- amorphous In-Ga-Zn-O (In:Ga:Zn = 2:3:1), O atom (neighbours Zn at 1.92 Å (which has 4 O), Ga at 1.95 Å (4 O), In at 2.19 Å (5 O), In at 2.46 Å (6 O); 2.85 Å from the defect) at an O vacancy (charge 0; the missing O was bonded to 1 In and 2 Ga; nearest metals Ga at 1.6 Å, In at 1.7 Å, Ga at 2.2 Å, Zn at 2.9 Å and In at 3.1 Å): HSE06 ΔSCF on r2SCAN geometries (remark: not checked against measurements; a learned potential made the glass) O 1s core-level binding energy shift relative to the O average in the defect-free film 0.48 eV
- reaction Si<sub>3</sub>H<sub>8</sub>* → SiH<sub>3</sub>SiH<sub>2</sub>SiH<sub>2</sub>* + H* on Si-terminated Mo<sub>3</sub>Si(110) precovered with 3.7 PF<sub>3</sub> per nm², supercell area of 1.35 nm²: harmonic transition-state theory on rev-vdW-DF2 (remark: this method missed its lab check on clean surfaces' barriers; the layer rearranges into a higher form than its reference, and a lower one may exist) log10 of the forward rate constant in s⁻¹ at 200 °C 12.3, log10 of the forward rate constant in s⁻¹ at 300 °C 12.5, log10 of the forward rate constant in s⁻¹ at 400 °C 12.6, log10 of the backward rate constant in site⁻¹ s⁻¹ at 300 °C and unit coverages 9.2, decadic logarithm of the reactive sticking coefficient at 300 °C in the absence of blocking by the layer 0.0
- Pca2_1 Hf<sub>0.5</sub>Zr<sub>0.5</sub>O<sub>2</sub>(001) ferroelectric capacitor with RuAl(110) top and bottom electrodes in short circuit, 8 cation layers, ordered alloy, CsCl-structure RuAl lattice-matched to the film, abrupt monodomain, P measured from cubic fluorite, top interface with an extra 1/2 N per outermost cation, polarization directed toward the top interface: PBEsol on r2SCAN+rVV10 geometries (remark: not checked against measurements) shift in the top-electrode electron injection barrier, referenced to the stoichiometric interface -0.21 eV
- CdTe (F-43m) at a substitutional I doping level of 4.5×10²⁰ cm⁻³ (Te-site dopant fraction x = 3.12%), ordered doping with neutral centers, lattice parameters constrained to undoped r2SCAN+rVV10 values, excluding spin-orbit coupling: LAK on r2SCAN geometries (remark: not checked against measurements; the sampled k-points may miss some valleys) Fermi energy measured from the bottom of the conduction band in the dopant-free host with as many added electrons and a uniform neutralizing background 0.967 eV
- gaseous Mn(C10H27Si3)(C9H21Si2) (C10H27Si3 has SMILES C[Si](C)(C)[C-]([Si](C)(C)C)[Si](C)(C)C, C9H21Si2 has SMILES C[Si](C)(C)C=C[CH-][Si](C)(C)C), from the P-1 structure with 2 formula units per primitive unit cell: rev-vdW-DF2 dipole moment 1.15 D, lowest harmonic vibrational wavenumber 24 cm-1, Mn-C bond length (avg.) 2.216 Å
- bromellite (BeO), Cu<sub>i</sub> migration, path: the lowest for long-range travel within one plane, charge 0: DFT (r2SCAN) (remark: a rival form or path lies close; the supercell may bias an open shell's anisotropy; not checked against measurements) lowest eigenvalue of the saddle-point elastic dipole tensor relative to the orientation-averaged ground state (positive for lattice expansion) -0.9 eV, middle eigenvalue of ΔP = P<sub>saddle</sub> − ⟨P<sub>ground</sub> state⟩, with ⟨ ⟩ the average over orientations (positive for lattice expansion) -0.7 eV, largest eigenvalue of ΔP<sub>ij</sub> = P<sub>ij</sub>(saddle) − ⟨P<sub>ij</sub>(ground state)⟩ averaged over orientations (positive for lattice expansion) 6.1 eV
- α-cristobalite SiO<sub>2</sub>(101) with 4.9 × 10¹⁴ NH<sub>2</sub> cm⁻², etch step (*O)3SiF + HF(g) + H2O(g) → (*O)2SiF2 + *OH + H2O(g) (HF breaking the Si-O back bond, with H2O as the proton's relay), cell area 1.63 nm²: HSE06-D3(BJ)//r2SCAN+rVV10 with a ωB97M-V cluster correction (remark: not checked against measurements; a proton is already shared or passed in the adsorbed state; other bonds change too; the surface is metastable, as it has a lower form) total adsorption energy of the two co-adsorbed reactants (negative for exothermic adsorption) -1.10 eV
- CH<sub>3</sub>CH<sub>2</sub>I* → C<sub>2</sub>H<sub>5</sub>* + I* step on an Ru(0001) slab with 3.1 Me-amd per nm² already adsorbed, 1.59 nm² cell, Me-amd: N,N'-dimethylacetamidinate: optB88-vdW//rev-vdW-DF2 (remark: not checked against measurements) reaction energy with each species adsorbed separately -1.26 eV
- SiH<sub>3</sub>Cl* dissociation to SiH<sub>3</sub>* + Cl* on the (112) face of Si-terminated tetragonal MoSi<sub>2</sub> carrying 9.7 CO per nm², supercell area of 1.24 nm²: harmonic transition-state theory on r2SCAN+rVV10//rev-vdW-DF2 (remark: the same calculation in rev-vdW-DF2 missed its lab check on clean surfaces' barriers; the surface itself rearranges; the layer rearranges into a lower form than its reference; an adsorbed state may be short-lived; the layer has a lower arrangement that the search missed; counts from the reactant's rearranged layer; the top may be too high, as its layer is in a higher form than the reactant's; may include a further rebuilding of the surface; only an estimate, as no saddle converged) log10 of the forward rate constant in s⁻¹ at 200 °C -10.0, log10 of the forward rate constant in s⁻¹ at 300 °C -6.3, log10 of the forward rate constant in s⁻¹ at 400 °C -3.7
- zinc-blende GaAs (space group F-43m), Na on Ga's site, charge -1, spin 1/2, about C3v symmetry, nucleus: As with 3 Ga at 2.40 to 2.41 Å and 1 Na at 2.65 Å, 4.55 Å from the atom with the most spin, mean of 3 alike: PBEsol on HSE06 geometries (remark: the isotropic part lacks core polarization; in a test radical the isotropic part was over 25% off the all-electron value) ⁷⁵As isotropic hfcc 5.32 MHz, axial hyperfine interaction parameter b for ⁷⁵As (where A∥ = a + 2b) 7.42 MHz
- β-Si<sub>3</sub>N<sub>4</sub>(0001) with NH<sub>2</sub> and NH coverages of 6.0 and 6.0 nm⁻², band of the antisymmetric Si-C stretch of CH3 bonded to Si (mixed with the rock of CH3 bonded to Si; skeletal bend at Si bonded to two C and two N; the higher in wavenumber of 2 such; one mode per cell) at the reacting site after the step N-H* + SiMe3(NMe2) → N-SiMe2(NMe2)* + CH4, 1.5 nm² surface cell: DFT-PBEsol (remark: not checked against measurements; the product may have lower forms; rough, from few k-points) infrared band strength per cell, summed over the two in-plane axes 140 km/mol
- zincblende ZnSe, vacancy–Cl complex (Va<sub>Zn</sub>–Cl<sub>Se</sub>), charge -1, atom: Zn with 3 Se at 2.43 to 2.44 Å and 1 Cl at 2.48 Å, 2.5 Å from the defect: DFT (r2SCAN) QTAIM atomic charge of Zn in the ground state 0.86 e, shift in the QTAIM atomic charge of Zn from its value in the defect-free crystal 0.06 e
- ZrHfO<sub>4</sub> (space group Pc, monoclinic), Ti–La complex (Ti<sub>Hf</sub>–La<sub>Zr</sub>), polar orthorhombic phase, Hf and Zr in alternate (001) planes, charge 0, spin 1/2, about C1 symmetry, nucleus: Zr with 7 O at 2.03 to 2.29 Å, 2.17 Å from the atom with the most spin: PBEsol on HSE06 geometries (remark: a lower, rearranged state exists) quadrupolar coupling constant of ⁹¹Zr 34.5 MHz, site spin magnetisation (Voronoi-cell integration) -0.011 electrons
- TaSi2 (space group P6222), N trapped at a vacancy of Ta, N next to 4 Si: DFT (r2SCAN) d<sub>min</sub>(N-Si) 1.82 Å, off-centre distance of nitrogen from the closest ideal tantalum site (vacated) 1.29 Å
- wurtzite AlN, vacancy–Y complex (Va<sub>N</sub>–Y<sub>Al</sub>), charge -1, spin 1, about Cs symmetry, nucleus: Al with 3 N at 1.90 to 1.95 Å, 2.85 Å from the atom with the most spin: hybrid DFT (HSE06) (remark: the ground state is unsure; the isotropic part lacks core polarization) isotropic hyperfine parameter a for ²⁷Al 138 MHz, ²⁷Al dipolar hyperfine coupling b (A<sub>∥</sub> = a<sub>iso</sub> + 2b) 9.51 MHz
- (2×1)-reconstructed Si(100) surface with one H per dimer atom, of which 6.8 per nm² are then replaced with I, recoil ejection of SiI from the surface, COM kick to SiI along the outward normal, 3 Si-Si bonds to slab, group's Si at depth 2.45 Å from topmost atom, A<sub>cell</sub> = 1.18 nm², T = 0 K: r2SCAN+rVV10 on r2SCAN geometries (remark: the same calculation in r2SCAN missed its lab check on differences between elements' cohesive energies) frozen-geometry removal energy E<sub>rem</sub> of neutral SiI 6.32 eV
- adsorbate-free Mo (110) facet, C atom (in C8H13Pt; bonded to H, 2 C and Pt, and to Mo of the surface) of the adsorbed product of the step Pt(MeCp)Me3 → Pt(MeCp)Me2* + Me*, adsorbed at an areal density of 0.89/nm²: r2SCAN ΔSCF on r2SCAN+rVV10 geometries (remark: not checked against measurements; the product may have lower forms) core-level C 1s binding-energy shift (relative to C bonded to H, 2 C and Pt in gaseous Pt(MeCp)Me3, C-C 1.43 Å, C-Pt 2.33 Å, after adding the adsorbate-free surface's work function) -1.05 eV, initial-state part of the C 1s shift (relative to C bonded to H, 2 C and Pt in gaseous Pt(MeCp)Me3, C-C 1.43 Å, C-Pt 2.33 Å, after adding the adsorbate-free surface's work function) 1.38 eV, final-state (screening) part of the C 1s shift (relative to C bonded to H, 2 C and Pt in gaseous Pt(MeCp)Me3, C-C 1.43 Å, C-Pt 2.33 Å, after adding the adsorbate-free surface's work function) -2.43 eV
- indium at the Mo(110)//bcc Ta(110) coincidence interphase boundary, interfacial solute density of one atom per 0.63 nm², 9:8 surface cells in coincidence at 19.5°, tantalum layer strained by 1.1% and 1.1%: DFT (r2SCAN) (remark: this method missed its lab check; an idealized interface, with no sites tried inside the Ta; an atom of the conductor has entered the other material) Rice-Wang ΔW<sub>sep</sub> per solute, solute retained on the cleaved Mo surface (< 0 embrittling) -2.71 eV, change in ideal work of separation per area, solute remaining on the Mo surface -0.69 J m-2
- reaction Rh(Me-amd)(CO)2* → Rh(Me-amd)(CO)* + CO* on Rh(111) precovered with 15.9 Zn per nm², 1.57 nm² cell, Me-amd: N,N'-dimethylacetamidinate: harmonic transition-state theory on rev-vdW-DF2 (remark: this method missed its lab check on clean surfaces' barriers; the barrier may be too high, as the path starts above the reactants' lowest state; may be too fast, as any rise to the separated fragments isn't counted) log10 of the forward rate constant in s⁻¹ at 200 °C 3.8, log10 of the forward rate constant in s⁻¹ at 300 °C 5.4, log10 of the forward rate constant in s⁻¹ at 400 °C 6.6, log10 γ at 300 °C, γ = reaction probability per gas-surface collision -2.3
- α-Al<sub>2</sub>O<sub>3</sub>(0001) hydroxylated to 15.3 bridging OH/nm², reaction O-H* + (O)2GaMe* → (O)3Ga* + CH4 (later ligand exchange; following O-H* + GaMe3 → O-GaMe2* + CH4 and then O-H* + O-GaMe2* → (O)2GaMe* + CH4; the grafted Ga is bonded to two O and one OH of the surface), cell area 1.37 nm²: HSE06-D3(BJ)//r2SCAN+rVV10 energy of the slab's lowest unoccupied state relative to the vacuum level after reaction and removal of any gas-phase product -0.83 eV
- an extra Co atom in amorphous Zr2Al2O7, charge -1, mean over cells' lowest sites: DFT (r2SCAN) (remark: this method missed its lab check; a learned potential made the glass) nearest-neighbor distance of Co 1.90 Å
- monoclinic ZrO<sub>2</sub> (space group P2<sub>1</sub>/c, monoclinic), N–F complex (N<sub>O</sub>–F<sub>O</sub>), charge -1, spin 1/2, on the O site with 4 Zr at a mean 2.21 Å and the O site with 3 Zr at a mean 2.09 Å, about C1 symmetry, nucleus: F with 3 Zr at 2.18 to 2.31 Å, part of the defect, 2.18 Å from the atom with the most spin: r2SCAN on HSE06 geometries (remark: in a test radical the isotropic part was over 25% off the all-electron value) ¹⁹F isotropic hyperfine interaction A<sub>iso</sub> 13.5 MHz, anisotropic ¹⁹F hyperfine constant b (A∥ = a + 2b) 6.88 MHz
- amorphous In-Ga-Zn-O (In:Ga:Zn = 3:1:1), In atom (with a share of the trapped electrons; neighbours O at 2.15, 2.17 and 2.26 Å; nearest metal Zn at 2.52 Å; 2.68 Å from the defect) at interstitial H (charge -1; as a hydroxyl; nearest metals In at 2.4 Å, In at 2.7 Å, In at 2.7 Å, In at 3.0 Å and Ga at 3.2 Å): DFT (r2SCAN) (remark: not checked against measurements; a learned potential made the glass; the structure isn't a minimum in HSE06; it may ionize in a larger cell; metals trap two of the electrons, and in HSE06 such forms are almost never as stable as charge +1; without the cell's charged background, about 0.2 eV higher per unit of positive charge; with the core hole its sign may differ) In 1s XPS binding energy shift (initial-state approximation) referenced to the mean of all In sites in the defect-free film 0.38 eV, initial-state In 1s core-level binding energy shift relative to the same atom in the defect-free structure 0.06 eV
- dissociation of adsorbed SiClI into adsorbed SiI and Cl on Si/Ti-terminated C54 TiSi<sub>2</sub>(131) (a < b < c setting): harmonic transition-state theory on optB88-vdW//rev-vdW-DF2 (remark: the same calculation in rev-vdW-DF2 missed its lab check on barriers; no saddle was found on the path) log10 of the forward rate constant in s⁻¹ at 200 °C 13.0, log10 of the forward rate constant in s⁻¹ at 300 °C 13.1, log10 of the forward rate constant in s⁻¹ at 400 °C 13.1, log10 of the backward rate constant in site⁻¹ s⁻¹ at 300 °C and unit coverages 7.4
- N vacancy near the interface of SiO2 on Si3N4 (model 2), 4.9 Å into the amorphous Si<sub>3</sub>N<sub>4</sub> from interface 2, site bonded to 3 Si, E<sub>F</sub> at the VBM of amorphous Si<sub>3</sub>N<sub>4</sub>, vs. N<sub>2</sub> molecules: HISS (remark: one site in one model; not checked against measurements) defect formation energy E<sub>f</sub> for q = +1 0.98 eV, defect formation energy E<sub>f</sub> for q = -1 6.76 eV
- surface formed when 15.6 F atoms per nm² are added to clean Ge(100) with p(2×2) dimer buckling, recoil ejection of GeF3 from the surface, single trajectory, recoil energy 3.807 eV, whole GeF<sub>3</sub> group kicked along the outward surface normal, 1 Ge–Ge bond to the surface, group's Ge atom 1.12 Å below the topmost atom, 1.28 nm² cell, 0 K: r2SCAN molecular dynamics outward normal displacement Δz of GeF<sub>3</sub> at 24.39 fs 0.560 Å, outward normal displacement Δz of GeF<sub>3</sub> at 50.54 fs 1.06 Å, outward normal displacement Δz of GeF<sub>3</sub> at 79.96 fs 1.51 Å, outward normal displacement Δz of GeF<sub>3</sub> at 125.73 fs 2.02 Å, outward normal displacement Δz of GeF<sub>3</sub> at 184.57 fs 2.51 Å
- RuAl (space group Pm-3m), Ir on Ru's site, rich limits set by the pure elements or spontaneous vacancies, ignoring other compounds: PBEsol on r2SCAN geometries (remark: not checked against measurements) defect formation energy of dissolved Ir, Ru-rich chemical potentials, bulk Ir reference -0.85 eV, defect formation energy of dissolved Ir, Al-rich chemical potentials, bulk Ir reference -2.10 eV
- gas-phase formation of Ta(CH<sub>3</sub>O)(OH)<sub>4</sub> and CH<sub>3</sub>OH from Ta(CH<sub>3</sub>O)<sub>2</sub>(OH)<sub>3</sub> and H<sub>2</sub>O by protonolysis: r2SCAN-D4//ωB97X-D3(BJ) (remark: the same calculation in ωB97M-V missed its lab check on activation energies; the saddle lies below the separated products) enthalpy of activation at 298 K (singlet pathway, from separated reactants) -16.7 kJ/mol
- uncovered In<sub>0.5</sub>Ga<sub>0.5</sub>As (110) crystal face, etch step (*As)(*Br)GaBr2 → the surface without it + GaBr3(g) (GaBr3 leaving; once the site has reacted with 3 Br2), cell area 1.46 nm²: rev-vdW-DF2//r2SCAN+rVV10 (remark: not checked against measurements; no saddle was found; the alloy is an ordered stand-in) activation energy E<sub>a</sub> 0.98 eV, overall reaction barrier, taken as the greatest climb from any state to a later one on the energy profile including desorption 0.98 eV
- rutile SnO2 (space group P42/mnm), Zn on Sn's site next to interstitial H, charge 0, spin 1/2, about C1 symmetry, nucleus: Sn with 6 O at 2.05 to 2.08 Å, 4.8 Å from the atom with the most spin: PBEsol on HSE06 geometries site spin magnetisation (Voronoi-cell integration) 0.000 electrons
- thermal ALD of Ir on Ir(100) using Ir(acac)(CO)<sub>2</sub> and NH<sub>3</sub>, doses: 10 Pa for 2 s then 100 Pa for 10 s, with 5 s purges, acac: acetylacetonate: a mean-field microkinetic model on optB88-vdW//rev-vdW-DF2 (worse than guessing on published processes) (remark: this model missed its lab check; the model has no sink for the precursor's carbon, so any that stays limits growth; saturation is unsure, as dense layers rebuild the surface; self-limited growth) net growth per cycle (GPC) of Ir at 400 °C 1.6 atoms/nm²
- intermediate of the gas-phase oxidative addition Ir(EtCp)(CO) + SiH2Cl2 → IrH(SiHCl2)(EtCp)(CO), spin multiplicity 3, containing both old and new bonds: ωB97M-V//ωB97X-D3(BJ) (remark: not checked against measurements; strong spin-orbit coupling is left out) enthalpy minus the summed enthalpies of the isolated reactants, all at 298 K -17.1 kJ/mol